Relaxed structures from a DFT study of these cases:
- a Si dangling bond (backed by three Si, a centre of the Pb family) with added SH near the interface of Si4O5N2 on Si(001)
- a Si dangling bond (backed by three Si, a centre of the Pb family) near the interface of Si4O5N2 on Si(001)

They can include metastable forms and reference structures, such as a clean host or a free molecule. Learned potentials proposed many of the starting structures, and made any amorphous part.

A periodic cell (H6N22O54SSi154, charge +2), relaxed in r2SCAN:
237
Lattice="11.5491 0 0 0 11.5491 0 -0.5436 -0.5228 28.8671" pbc="T T T"
O 10.923 7.308 0.191
O 0.393 11.344 0.296
O 3.3 11.319 0.315
Si 10.299 11.417 0.485
Si 2.199 3.546 0.626
Si 9.299 3.846 0.576
O 5.138 6.026 0.588
Si 4.942 11.25 0.613
Si 4.562 7.538 0.654
Si 5.207 3.28 0.817
Si 9.471 7.449 1.019
Si 2.26 7.595 1.005
Si 1.843 11.347 1.109
Si 9.551 1.787 1.798
O 5.532 8.069 1.855
Si 5.461 5.236 2.027
Si 1.779 5.524 1.994
Si 9.539 9.589 1.954
Si 5.476 1.454 2.125
Si 1.828 1.827 2.211
Si 9.363 5.517 2.236
Si 5.52 9.666 2.281
Si 1.806 9.424 2.376
Si 7.57 1.725 3.241
Si 11.343 1.866 3.388
Si 7.37 5.617 3.409
Si 11.395 5.565 3.413
Si 7.602 9.665 3.379
Si 3.629 5.565 3.486
Si 11.322 9.467 3.508
Si 3.684 1.731 3.61
Si 3.674 9.576 3.736
Si 7.473 3.652 4.707
Si 7.475 7.624 4.689
Si 11.344 -0.082 4.768
Si 7.562 -0.047 4.803
Si 11.363 3.706 4.835
Si 11.332 7.505 4.8
Si 3.678 3.692 4.892
Si 3.677 7.518 4.86
Si 3.621 -0.085 5.04
Si 9.39 3.705 6.124
Si 9.376 7.545 6.121
Si 1.644 -0.092 6.238
Si 5.638 -0.1 6.205
Si 9.454 -0.074 6.175
Si 1.725 3.691 6.212
Si 5.622 3.681 6.189
Si 1.711 7.544 6.17
Si 5.62 7.567 6.169
Si 5.625 5.629 7.526
Si 9.377 5.621 7.5
Si 1.678 9.494 7.507
Si 5.596 9.502 7.525
Si 9.412 9.511 7.474
Si 1.697 1.803 7.6
Si 5.602 1.79 7.581
Si 9.423 1.826 7.561
Si 1.714 5.632 7.552
Si 3.622 9.52 8.831
Si 3.654 1.786 8.905
Si 7.503 1.8 8.944
Si 11.337 1.821 8.945
Si 3.673 5.641 8.882
Si 7.505 5.612 8.928
Si 11.306 5.634 8.874
Si 7.515 9.525 8.883
Si 11.318 9.518 8.863
Si 3.629 -0.144 10.247
Si 3.634 7.615 10.194
Si 7.537 7.587 10.2
Si 11.308 7.596 10.186
Si 7.497 -0.12 10.308
Si 11.321 -0.128 10.276
Si 3.652 3.704 10.258
Si 7.472 3.696 10.325
Si 11.324 3.738 10.292
Si 1.677 7.572 11.526
Si 5.594 7.662 11.49
Si 1.723 -0.114 11.625
Si 5.519 -0.113 11.639
Si 1.737 3.742 11.621
Si 9.434 7.6 11.586
Si 9.424 -0.136 11.678
Si 5.518 3.712 11.693
Si 9.405 3.653 11.652
Si 5.536 5.787 12.841
Si 9.468 5.638 12.851
Si 1.727 5.699 12.949
Si 1.653 9.461 12.925
Si 1.642 1.813 13.008
Si 5.685 9.504 12.982
Si 9.406 9.483 13.024
Si 5.503 1.746 13.105
Si 9.398 1.754 13.092
Si 7.505 5.807 14.053
Si 3.664 9.477 14.113
Si -0.219 5.488 14.26
Si 3.682 6.047 14.264
Si 7.437 1.721 14.441
Si 3.513 2.199 14.369
Si -0.216 9.411 14.359
Si -0.21 1.723 14.481
Si 7.544 9.607 14.496
Si 7.318 3.882 15.286
Si -0.147 7.401 15.558
Si 7.533 7.562 15.617
Si 3.567 4.194 15.69
Si -0.193 -0.285 15.803
Si -0.276 3.664 15.851
Si 7.625 -0.072 16.058
Si 3.764 7.662 16.167
Si 3.782 10.139 16.26
H 1.778 2.199 16.419
S 2.906 1.43 16.517
Si 9.048 3.876 16.765
Si 5.625 4.461 16.798
Si 9.476 7.099 16.833
Si 5.844 6.792 17.032
Si 1.633 6.98 17.018
Si 1.792 11.096 17.038
Si 1.661 4.514 17.115
N 9.28 5.434 17.443
Si 5.696 -0.298 17.465
Si 9.677 -0.09 17.499
O 8.282 2.74 17.747
O 5.96 3.834 18.305
O 1.323 7.936 18.315
N 5.666 1.208 18.398
O 10.243 1.1 18.5
O 1.999 3.715 18.513
N 9.762 7.627 18.47
O 5.579 9.984 18.529
O 9.433 10.21 18.499
Si 6.883 2.516 18.568
O 6.348 6.913 18.573
Si 9.708 5.99 18.993
Si 1.87 -0.131 19.419
O 11.154 5.43 19.47
Si 9.364 8.921 19.492
N 3.591 -0.19 19.619
O 3.438 8.6 19.679
Si 4.557 1.252 19.786
Si 1.818 8.347 19.803
Si 4.472 9.855 19.752
N 1.072 1.444 19.855
Si 10.882 1.308 20.003
Si 1.952 3.008 19.99
Si 7.161 7.011 19.983
O 7.4 2.246 20.064
N 7.791 8.621 20.106
N 8.507 5.877 20.172
N 1.214 9.963 20.172
N 3.505 2.475 20.521
O 1.38 7.041 20.725
O 7.552 -0.357 20.829
O 10.369 9.026 20.81
O 10.614 -0.012 20.877
O 10.177 2.493 20.861
O 1.337 4.232 20.95
Si 0.455 5.646 20.85
H 6.138 6.76 20.995
O 5.397 9.644 21.055
Si 7.064 1.142 21.233
Si 7.028 9.701 21.186
Si -0.117 10.198 21.25
N 5.379 1.12 21.334
Si 9.04 5.605 21.785
H 2.895 0.518 22.069
Si 3.895 1.592 22.068
N 10.774 5.823 22.06
O 8.649 4.11 22.248
Si 9.296 2.635 22.256
O 8.034 1.62 22.426
O 8.123 6.672 22.583
O 7.411 9.259 22.7
O 0.482 10.43 22.734
O 5.681 7.426 23.385
Si 7.273 7.789 23.38
O 10.24 2.383 23.528
O 3.971 2.033 23.628
H 1.203 4.631 23.818
Si 10.986 6.142 23.753
O 10.83 7.73 24.081
Si 1.016 10.908 24.225
N 0.887 5.445 24.331
O 3.25 8.085 24.337
O 2.537 -0.07 24.359
H 7.112 4.333 24.376
O 9.663 5.515 24.477
O 0.104 0.579 24.744
Si 4.729 7.504 24.697
Si 3.604 1.035 24.915
Si 10.493 1.673 24.962
N 7.867 7.717 24.973
N 0.894 9.478 25.14
N 7.131 4.929 25.191
O 4.938 0.271 25.416
O 4.621 6.016 25.371
Si 8.409 6.053 25.361
Si 10.919 8.749 25.353
O 9.807 9.916 25.418
Si 2.219 8.5 25.544
O 9.198 0.918 25.572
N 5.398 8.605 25.835
O 10.93 2.839 25.978
Si 1.369 5.551 25.99
N 7.284 10.537 26.028
O 3.043 1.955 26.118
Si 7.077 8.816 26.065
Si 5.747 5.135 26.175
O 1.824 7.082 26.221
Si 8.909 11.013 26.227
O 2.497 4.472 26.407
O 2.979 9.387 26.648
Si 5.949 -0.087 26.655
O 10.88 7.915 26.732
N 5.111 3.661 26.793
Si 3.418 3.282 27.011
N 0.028 5.266 27.039
N 8.889 6.129 26.983
Si 4.467 9.1 27.176
O 6.509 1.29 27.303
Si -0.393 3.63 27.362
O 6.302 6.029 27.425
Si 10.475 6.516 27.455
O 7.469 8.373 27.584
O 9.239 11.023 27.819
Si 6.099 2.746 27.922
N 5.109 10.539 27.883
Si 7.633 6.782 27.969
O 0.744 2.811 28.159
O 4.379 7.894 28.231
O 9.934 3.619 28.388
O 7.457 3.445 28.454
H 1.203 7.34 28.519
N 3.202 2.975 28.724

A periodic cell (H6N22O54SSi154, charge +1, net moment 1 μB), relaxed in r2SCAN:
237
Lattice="11.5491 0 0 0 11.5491 0 -0.5436 -0.5228 28.8671" pbc="T T T"
O 10.91 7.29 0.175
O 0.392 11.341 0.311
O 3.305 11.32 0.34
Si 10.296 11.415 0.494
Si 2.194 3.546 0.633
Si 9.293 3.844 0.571
O 5.149 6.018 0.596
Si 4.95 11.254 0.62
Si 4.575 7.531 0.652
Si 5.197 3.276 0.812
Si 9.462 7.442 1.004
Si 2.272 7.581 1.007
Si 1.843 11.343 1.121
Si 9.556 1.786 1.813
O 5.556 8.069 1.841
Si 5.469 5.227 2.036
Si 1.789 5.517 2.016
Si 9.544 9.575 1.963
Si 5.491 1.457 2.136
Si 1.832 1.826 2.231
Si 9.37 5.513 2.236
Si 5.534 9.657 2.293
Si 1.815 9.407 2.382
Si 7.585 1.714 3.263
Si 11.35 1.854 3.405
Si 11.401 5.549 3.42
Si 7.384 5.596 3.421
Si 7.614 9.648 3.397
Si 3.643 5.546 3.498
Si 11.332 9.453 3.511
Si 3.695 1.717 3.619
Si 3.682 9.556 3.74
Si 7.495 3.641 4.735
Si 7.497 7.603 4.708
Si 7.583 -0.069 4.822
Si 11.357 7.49 4.809
Si 11.364 11.443 4.784
Si 3.695 3.676 4.912
Si 11.378 3.697 4.856
Si 3.698 7.498 4.874
Si 3.642 11.44 5.05
Si 9.407 7.524 6.133
Si 9.478 -0.107 6.192
Si 1.745 3.673 6.231
Si 5.641 3.66 6.208
Si 9.417 3.69 6.155
Si 1.735 7.526 6.183
Si 5.64 7.547 6.184
Si 5.657 11.425 6.219
Si 1.667 11.433 6.251
Si 5.646 5.611 7.545
Si 9.426 5.614 7.531
Si 1.715 9.47 7.53
Si 5.617 9.479 7.544
Si 9.45 9.475 7.5
Si 1.727 1.777 7.614
Si 5.624 1.764 7.594
Si 9.46 1.791 7.57
Si 1.747 5.616 7.572
Si 3.68 1.75 8.924
Si 7.539 1.759 8.936
Si 3.699 5.621 8.909
Si 7.538 5.605 8.932
Si 11.357 5.618 8.918
Si 3.653 9.495 8.865
Si 7.542 9.491 8.893
Si 11.36 9.483 8.895
Si 11.368 1.776 8.958
Si 3.665 7.588 10.234
Si 7.537 7.566 10.231
Si -0.166 -0.165 10.306
Si 3.663 -0.171 10.282
Si 7.53 -0.156 10.306
Si -0.165 3.69 10.299
Si 3.687 3.673 10.266
Si 7.529 3.669 10.286
Si -0.168 7.577 10.25
Si 9.45 3.628 11.63
Si 1.778 3.652 11.65
Si 5.599 3.674 11.64
Si 1.752 7.554 11.631
Si 5.604 7.644 11.565
Si 9.454 7.592 11.585
Si 1.767 -0.171 11.688
Si 5.576 -0.157 11.651
Si 9.46 -0.151 11.67
Si 9.481 5.619 12.823
Si 5.548 5.702 12.83
Si 5.56 1.745 13.037
Si 1.766 5.597 12.954
Si 9.429 9.476 13.018
Si 1.762 1.746 13.076
Si 9.478 1.743 13.079
Si 1.804 9.449 13.057
Si 5.651 9.501 13.054
Si 7.523 5.779 14.039
Si -0.214 5.467 14.231
Si 3.71 5.705 14.296
Si -0.19 9.393 14.335
Si 7.495 1.72 14.383
Si -0.144 1.706 14.495
Si 3.67 1.809 14.485
Si 3.758 9.42 14.45
Si 7.566 9.615 14.494
Si 7.33 3.859 15.276
Si -0.135 7.383 15.522
Si 7.537 7.552 15.588
Si 3.612 3.87 15.749
Si 3.797 -0.21 15.789
Si -0.248 3.679 15.823
Si -0.192 11.223 15.788
Si 3.75 7.5 15.866
Si 7.637 -0.027 16.047
Si 9.07 3.868 16.745
Si 5.633 4.457 16.797
Si 9.487 7.088 16.793
Si 1.684 6.979 16.934
S 1.992 1.739 17.02
Si 5.79 6.809 16.954
Si 1.775 11.164 17.043
Si 1.71 4.528 17.102
Si 5.607 -0.082 17.328
N 9.279 5.432 17.42
Si 9.693 -0.075 17.48
H 0.856 2.001 17.69
O 8.314 2.752 17.763
O 1.355 7.925 18.244
O 5.391 10.084 18.242
O 6.049 3.94 18.334
N 5.658 1.326 18.412
N 9.774 7.628 18.433
O 10.264 1.098 18.516
O 6.285 6.977 18.512
O 9.463 10.223 18.484
Si 6.909 2.583 18.592
O 1.925 3.946 18.644
Si 9.692 5.997 18.964
Si 1.851 -0.126 19.41
Si 9.378 8.924 19.448
O 11.114 5.419 19.481
N 3.567 -0.122 19.608
O 3.422 8.647 19.587
Si 4.437 9.918 19.576
Si 1.812 8.358 19.735
Si 4.528 1.32 19.767
N 1.051 1.47 19.923
Si 7.125 7.051 19.902
Si 10.87 1.302 20.036
Si 1.916 3.067 20.034
N 7.789 8.652 20.033
O 7.415 2.3 20.093
N 8.472 5.913 20.135
N 1.208 9.955 20.175
N 3.478 2.53 20.546
O 1.364 7.056 20.677
O 7.553 -0.313 20.811
Si 0.432 5.671 20.84
O 10.356 9.012 20.793
O 5.407 9.695 20.848
O 10.603 -0.025 20.904
O 10.145 2.483 20.884
H 6.123 6.819 20.942
O 1.284 4.251 21.048
Si 7.014 9.735 21.091
Si 7.044 1.178 21.227
Si -0.124 10.176 21.237
N 5.361 1.165 21.322
Si 9.006 5.638 21.743
N 10.737 5.874 22.043
H 2.888 0.535 22.073
Si 3.878 1.618 22.058
O 8.63 4.143 22.228
Si 9.255 2.657 22.257
O 7.992 1.646 22.45
O 8.084 6.681 22.572
O 7.327 9.268 22.623
O 0.468 10.392 22.736
Si 7.226 7.812 23.331
O 5.636 7.434 23.374
O 10.185 2.422 23.549
O 3.953 2.043 23.633
H 1.247 4.722 23.748
Si 10.956 6.163 23.73
O 10.802 7.748 24.088
Si 0.995 10.905 24.206
H 7.074 4.377 24.343
N 0.858 5.463 24.318
O 3.22 8.1 24.348
O 2.513 -0.066 24.366
O 9.645 5.533 24.472
O 0.069 0.578 24.703
Si 4.7 7.517 24.692
Si 3.583 1.041 24.904
N 7.833 7.745 24.934
Si 10.475 1.681 24.951
N 7.106 4.951 25.174
N 0.875 9.493 25.159
Si 8.382 6.083 25.327
O 4.912 0.272 25.42
O 4.594 6.031 25.377
Si 10.902 8.76 25.357
O 9.785 9.922 25.433
O 9.19 0.931 25.598
Si 2.193 8.508 25.558
N 5.376 8.621 25.828
O 10.953 2.82 25.98
Si 1.347 5.555 25.971
Si 7.058 8.831 26.043
N 7.269 10.552 26.028
O 3.03 1.956 26.121
Si 5.728 5.149 26.165
O 1.807 7.082 26.23
Si 8.894 11.023 26.237
O 2.475 4.476 26.403
Si 5.93 -0.079 26.65
O 10.869 7.925 26.738
O 2.958 9.384 26.672
N 5.095 3.674 26.791
Si 3.402 3.287 27.002
N 0.006 5.266 27.021
N 8.865 6.152 26.955
Si 4.454 9.104 27.177
O 6.492 1.298 27.299
Si -0.403 3.63 27.353
O 6.285 6.034 27.422
Si 10.454 6.516 27.434
O 7.449 8.383 27.564
O 9.226 11.021 27.833
Si 6.083 2.755 27.915
N 5.099 10.543 27.885
Si 7.618 6.795 27.951
O 0.724 2.825 28.18
O 4.38 7.895 28.232
O 9.907 3.614 28.362
O 7.438 3.446 28.469
H 1.203 7.314 28.524
N 3.191 2.976 28.724

A periodic cell (H6N22O54SSi154, charge +1, net moment 1 μB), relaxed in r2SCAN:
237
Lattice="11.5491 0 0 0 11.5491 0 -0.5436 -0.5228 28.8671" pbc="T T T"
O 10.909 7.29 0.173
O 0.393 11.342 0.311
O 3.306 11.321 0.34
Si 10.297 11.416 0.492
Si 2.194 3.548 0.635
Si 9.292 3.844 0.571
O 5.152 6.018 0.597
Si 4.951 11.253 0.62
Si 4.576 7.53 0.652
Si 5.199 3.277 0.814
Si 9.461 7.442 1.003
Si 2.274 7.58 1.007
Si 1.844 11.344 1.121
Si 9.557 1.786 1.812
O 5.556 8.068 1.842
Si 5.472 5.228 2.038
Si 1.791 5.517 2.018
Si 9.544 9.575 1.961
Si 5.492 1.457 2.136
Si 1.833 1.826 2.232
Si 9.371 5.513 2.235
Si 5.535 9.656 2.294
Si 1.816 9.407 2.381
Si 7.586 1.714 3.263
Si 11.351 1.853 3.405
Si 11.402 5.548 3.42
Si 7.386 5.596 3.422
Si 7.616 9.648 3.396
Si 3.645 5.546 3.499
Si 11.333 9.453 3.508
Si 3.697 1.717 3.62
Si 3.683 9.556 3.74
Si 7.498 3.641 4.735
Si 7.499 7.603 4.707
Si 7.585 -0.07 4.822
Si 11.36 7.49 4.807
Si 11.365 11.442 4.782
Si 3.698 3.676 4.913
Si 11.38 3.696 4.856
Si 3.701 7.498 4.875
Si 3.643 11.44 5.05
Si 9.411 7.523 6.131
Si 9.48 -0.109 6.191
Si 1.747 3.672 6.231
Si 5.644 3.66 6.209
Si 9.42 3.688 6.154
Si 1.736 7.526 6.183
Si 5.643 7.547 6.184
Si 5.659 11.424 6.219
Si 1.667 11.432 6.251
Si 5.65 5.612 7.545
Si 9.43 5.613 7.528
Si 1.716 9.469 7.53
Si 5.62 9.479 7.544
Si 9.454 9.473 7.498
Si 1.729 1.776 7.614
Si 5.627 1.763 7.595
Si 9.463 1.789 7.569
Si 1.749 5.616 7.571
Si 3.683 1.749 8.923
Si 7.543 1.756 8.936
Si 3.702 5.621 8.907
Si 7.545 5.606 8.93
Si 11.359 5.618 8.919
Si 3.655 9.493 8.863
Si 7.547 9.489 8.892
Si 11.361 9.483 8.896
Si 11.37 1.775 8.959
Si 3.666 7.586 10.234
Si 7.544 7.566 10.231
Si -0.162 -0.165 10.308
Si 3.667 -0.173 10.28
Si 7.539 -0.16 10.305
Si -0.163 3.689 10.299
Si 3.689 3.673 10.263
Si 7.532 3.67 10.281
Si -0.167 7.578 10.252
Si 5.583 -0.166 11.643
Si 9.451 3.633 11.629
Si 1.781 3.652 11.648
Si 5.604 3.672 11.634
Si 1.752 7.555 11.632
Si 5.608 7.639 11.56
Si 9.458 7.599 11.591
Si 1.773 -0.172 11.689
Si 9.466 -0.15 11.675
Si 9.476 5.623 12.823
Si 5.545 5.698 12.827
Si 5.559 1.739 13.018
Si 1.758 5.596 12.952
Si 5.658 9.494 13.047
Si 9.441 9.481 13.033
Si 1.768 1.747 13.074
Si 9.471 1.75 13.081
Si 1.815 9.448 13.061
Si 7.518 5.779 14.04
Si -0.222 5.469 14.233
Si 3.703 5.705 14.291
Si 7.485 1.721 14.378
Si -0.171 9.403 14.351
Si 3.772 9.405 14.45
Si -0.145 1.721 14.487
Si 3.679 1.796 14.479
Si 7.566 9.615 14.495
Si 7.315 3.859 15.275
Si -0.133 7.383 15.528
Si 7.532 7.552 15.59
Si 3.599 3.86 15.724
Si 3.778 -0.22 15.776
Si -0.271 3.686 15.835
Si -0.202 11.248 15.798
Si 3.742 7.489 15.868
Si 7.623 -0.025 16.046
Si 9.051 3.869 16.746
Si 5.615 4.456 16.792
Si 9.484 7.089 16.794
Si 1.681 6.956 16.942
S 1.885 1.787 16.951
Si 5.783 6.806 16.953
Si 1.771 11.193 17.049
Si 1.687 4.492 17.113
Si 5.589 -0.085 17.323
N 9.269 5.433 17.42
Si 9.678 -0.065 17.482
H 3.081 1.905 17.574
O 8.293 2.755 17.765
O 1.354 7.919 18.244
O 5.379 10.082 18.239
O 6.025 3.937 18.331
N 5.638 1.324 18.419
N 9.774 7.627 18.435
O 10.239 1.105 18.516
O 6.279 6.971 18.511
O 9.459 10.221 18.475
Si 6.891 2.586 18.595
O 1.975 3.95 18.658
Si 9.688 5.996 18.964
Si 1.838 -0.123 19.417
Si 9.374 8.925 19.444
O 11.112 5.415 19.478
N 3.559 -0.122 19.612
O 3.416 8.644 19.589
Si 4.43 9.915 19.574
Si 1.806 8.354 19.735
Si 4.534 1.307 19.795
N 1.054 1.471 19.917
Si 7.122 7.05 19.899
Si 10.871 1.311 20.019
Si 1.914 3.062 20.04
N 7.784 8.652 20.027
O 7.396 2.303 20.096
N 8.468 5.913 20.135
N 1.202 9.953 20.173
N 3.477 2.521 20.56
O 1.359 7.053 20.679
O 7.55 -0.314 20.806
Si 0.428 5.667 20.839
O 10.347 9.02 20.792
O 5.403 9.696 20.844
O 10.607 -0.015 20.893
O 10.149 2.489 20.878
H 6.121 6.82 20.941
O 1.276 4.245 21.05
Si 7.01 9.734 21.087
Si 7.046 1.175 21.232
Si -0.13 10.182 21.234
N 5.362 1.154 21.344
Si 9.002 5.636 21.742
N 10.733 5.872 22.042
H 2.891 0.526 22.085
Si 3.874 1.613 22.073
O 8.629 4.14 22.226
Si 9.262 2.658 22.253
O 8.003 1.641 22.447
O 8.08 6.678 22.572
O 7.324 9.266 22.619
O 0.463 10.396 22.734
Si 7.224 7.812 23.33
O 5.633 7.435 23.374
O 10.191 2.425 23.547
O 3.945 2.045 23.645
H 1.244 4.721 23.746
Si 10.953 6.162 23.729
O 10.799 7.747 24.086
Si 0.991 10.904 24.206
H 7.072 4.377 24.343
N 0.856 5.463 24.316
O 3.218 8.101 24.348
O 2.509 -0.068 24.371
O 9.643 5.532 24.471
O 0.067 0.578 24.703
Si 4.698 7.518 24.692
Si 3.577 1.039 24.913
Si 10.474 1.682 24.95
N 7.831 7.745 24.933
N 7.104 4.951 25.174
N 0.872 9.492 25.157
Si 8.38 6.083 25.326
O 4.909 0.271 25.423
O 4.592 6.032 25.377
Si 10.899 8.759 25.355
O 9.783 9.922 25.43
O 9.188 0.932 25.593
Si 2.191 8.508 25.558
N 5.374 8.621 25.828
O 10.953 2.818 25.982
Si 1.345 5.554 25.969
Si 7.056 8.831 26.042
N 7.268 10.553 26.028
O 3.026 1.952 26.132
Si 5.726 5.149 26.165
O 1.805 7.081 26.227
Si 8.893 11.025 26.235
O 2.473 4.474 26.401
Si 5.929 -0.079 26.651
O 10.866 7.925 26.737
O 2.955 9.383 26.673
N 5.093 3.674 26.791
Si 3.4 3.288 27.005
N 0.004 5.266 27.02
N 8.864 6.152 26.954
Si 4.452 9.103 27.177
O 6.49 1.299 27.3
Si -0.403 3.63 27.353
O 6.284 6.035 27.421
Si 10.452 6.516 27.433
O 7.448 8.383 27.562
O 9.228 11.024 27.83
Si 6.082 2.756 27.916
Si 7.617 6.795 27.95
N 5.099 10.543 27.886
O 0.725 2.827 28.181
O 4.38 7.894 28.232
O 9.908 3.614 28.363
O 7.437 3.446 28.468
H 1.208 7.309 28.523
N 3.192 2.979 28.727

A periodic cell (H6N22O54SSi154, charge +1, net moment 1 μB), relaxed in HSE06:
237
Lattice="11.5491 0 0 0 11.5491 0 -0.5436 -0.5228 28.8671" pbc="T T T"
O 10.922 7.29 0.183
O 0.385 11.346 0.322
O 3.293 11.313 0.334
Si 10.294 11.415 0.512
Si 2.197 3.554 0.642
Si 9.299 3.831 0.58
O 5.137 6.03 0.607
Si 4.933 11.245 0.623
Si 4.561 7.538 0.676
Si 5.189 3.287 0.824
Si 9.475 7.442 1.013
Si 2.262 7.588 1.033
Si 1.838 11.347 1.128
Si 9.554 1.784 1.82
O 5.532 8.071 1.871
Si 5.455 5.238 2.042
Si 1.785 5.52 2.022
Si 9.543 9.578 1.968
Si 5.47 1.456 2.128
Si 1.833 1.829 2.225
Si 9.367 5.511 2.235
Si 5.517 9.666 2.295
Si 1.804 9.423 2.393
Si 7.566 1.722 3.251
Si 11.348 1.863 3.405
Si 7.373 5.611 3.415
Si 11.393 5.56 3.426
Si 7.603 9.659 3.388
Si 3.632 5.565 3.507
Si 11.322 9.46 3.524
Si 3.687 1.729 3.625
Si 3.674 9.574 3.75
Si 7.472 3.65 4.716
Si 7.476 7.618 4.697
Si 7.563 -0.053 4.81
Si 11.363 3.705 4.85
Si 11.333 7.498 4.813
Si 11.347 11.461 4.779
Si 3.681 3.689 4.907
Si 3.679 7.517 4.876
Si 3.622 -0.088 5.053
Si 9.388 3.706 6.131
Si 9.376 7.54 6.13
Si 1.646 -0.098 6.249
Si 5.641 -0.106 6.215
Si 9.455 -0.082 6.18
Si 1.727 3.688 6.224
Si 5.625 3.678 6.202
Si 1.713 7.54 6.184
Si 5.623 7.563 6.182
Si 5.627 5.626 7.539
Si 9.378 5.62 7.512
Si 1.682 9.489 7.52
Si 5.598 9.498 7.537
Si 9.414 9.503 7.483
Si 1.698 1.797 7.607
Si 5.604 1.784 7.588
Si 9.422 1.822 7.556
Si 1.718 5.628 7.566
Si 3.626 9.516 8.846
Si 3.655 1.777 8.911
Si 7.511 1.79 8.94
Si 11.329 1.817 8.938
Si 3.676 5.638 8.897
Si 7.507 5.612 8.939
Si 11.308 5.635 8.885
Si 7.518 9.517 8.893
Si 11.321 9.512 8.872
Si 3.636 7.611 10.211
Si 7.529 7.584 10.218
Si 11.319 7.594 10.204
Si 3.631 -0.147 10.26
Si 7.499 -0.123 10.307
Si 11.32 -0.125 10.27
Si 3.657 3.695 10.261
Si 7.48 3.684 10.318
Si 11.328 3.728 10.285
Si 5.588 7.662 11.52
Si 1.71 -0.119 11.623
Si 5.533 -0.131 11.644
Si 9.413 3.649 11.645
Si 1.734 3.732 11.616
Si 1.687 7.574 11.555
Si 9.434 7.603 11.591
Si 9.426 -0.139 11.675
Si 5.534 3.695 11.684
Si 9.474 5.635 12.843
Si 5.529 5.757 12.833
Si 1.743 5.674 12.947
Si 1.67 9.481 12.936
Si 1.651 1.807 13.002
Si 5.651 9.51 13.009
Si 9.399 9.487 13.03
Si 5.522 1.732 13.091
Si 9.41 1.752 13.087
Si 7.504 5.801 14.031
Si -0.211 5.488 14.248
Si 3.647 9.447 14.18
Si 3.69 5.954 14.274
Si -0.213 9.411 14.349
Si 7.451 1.721 14.432
Si 3.533 2.147 14.365
Si -0.199 1.724 14.476
Si 7.532 9.612 14.496
Si 7.329 3.883 15.274
Si -0.13 7.399 15.552
Si 7.535 7.551 15.595
Si 3.597 4.116 15.679
Si -0.191 -0.285 15.796
Si -0.266 3.672 15.835
Si 3.779 7.676 16.044
Si 7.612 -0.058 16.06
H 1.809 2.2 16.346
Si 3.798 10.143 16.326
S 2.901 1.391 16.494
Si 9.058 3.882 16.753
Si 5.64 4.472 16.783
Si 9.481 7.096 16.805
Si 5.825 6.804 16.994
Si 1.689 6.978 16.968
Si 1.785 11.094 17.037
Si 1.692 4.502 17.079
N 9.29 5.439 17.432
Si 5.656 -0.235 17.455
Si 9.674 -0.078 17.483
O 8.286 2.752 17.738
O 5.988 3.876 18.301
O 1.385 7.902 18.293
N 5.657 1.268 18.401
N 9.746 7.64 18.442
O 10.24 1.098 18.503
O 1.989 3.72 18.5
O 6.341 6.948 18.54
O 5.602 10.056 18.543
O 9.435 10.22 18.48
Si 6.888 2.547 18.566
Si 9.702 6.011 18.975
Si 1.869 -0.115 19.394
O 11.142 5.459 19.469
Si 9.363 8.934 19.466
N 3.589 -0.158 19.611
O 3.459 8.628 19.684
Si 4.481 9.893 19.739
Si 4.551 1.288 19.774
Si 1.845 8.353 19.774
N 1.07 1.457 19.851
Si 7.155 7.039 19.944
Si 10.886 1.303 19.999
Si 1.941 3.023 19.976
O 7.409 2.263 20.06
N 7.793 8.646 20.093
N 1.225 9.964 20.142
N 8.503 5.909 20.159
N 3.491 2.495 20.525
O 1.387 7.059 20.714
Si 0.455 5.674 20.834
O 10.377 9.03 20.777
O 7.551 -0.337 20.854
O 10.638 -0.017 20.876
O 10.179 2.473 20.875
O 1.328 4.255 20.933
H 6.139 6.788 20.967
O 5.397 9.672 21.049
Si 7.056 1.166 21.224
Si 7.024 9.718 21.175
Si -0.099 10.187 21.221
N 5.373 1.154 21.32
Si 9.038 5.626 21.764
H 2.9 0.518 22.062
Si 3.887 1.603 22.055
N 10.773 5.852 22.051
O 8.67 4.126 22.224
Si 9.288 2.642 22.253
O 8.009 1.652 22.427
O 8.108 6.666 22.583
O 7.397 9.253 22.687
O 0.501 10.396 22.713
O 5.667 7.428 23.386
Si 7.258 7.789 23.366
O 10.202 2.387 23.547
O 3.965 2.028 23.622
Si 10.974 6.151 23.745
H 1.244 4.689 23.775
O 10.816 7.732 24.095
Si 1.012 10.893 24.2
N 0.87 5.446 24.329
O 3.246 8.072 24.349
O 2.522 -0.062 24.355
H 7.109 4.336 24.377
O 9.655 5.523 24.468
O 0.077 0.554 24.698
Si 4.727 7.5 24.703
Si 3.598 1.035 24.905
Si 10.486 1.655 24.96
N 7.847 7.719 24.964
N 0.894 9.472 25.137
N 7.131 4.929 25.193
Si 8.401 6.063 25.348
O 4.922 0.258 25.417
O 4.63 6.014 25.378
Si 10.92 8.744 25.366
Si 2.212 8.486 25.55
O 9.8 9.9 25.461
O 9.204 0.902 25.596
N 5.388 8.603 25.845
O 10.956 2.798 25.986
Si 1.357 5.54 25.982
N 7.275 10.536 26.043
O 3.054 1.958 26.113
Si 7.066 8.815 26.065
Si 5.753 5.133 26.181
O 1.818 7.067 26.223
Si 8.903 11.004 26.257
O 2.488 4.465 26.397
Si 5.929 -0.095 26.659
O 10.898 7.904 26.74
O 2.969 9.364 26.659
N 5.109 3.666 26.803
Si 3.415 3.284 27.011
N 0.015 5.248 27.027
N 8.889 6.141 26.969
Si 4.458 9.09 27.188
O 6.474 1.285 27.308
Si -0.401 3.612 27.36
O 6.311 6.02 27.432
Si 10.475 6.505 27.449
O 7.462 8.368 27.578
O 9.225 11.017 27.848
Si 6.082 2.741 27.934
N 5.093 10.533 27.889
Si 7.641 6.783 27.961
O 0.725 2.82 28.191
O 4.373 7.896 28.253
O 9.905 3.598 28.358
O 7.44 3.416 28.485
H 1.209 7.311 28.543
N 3.191 2.984 28.724
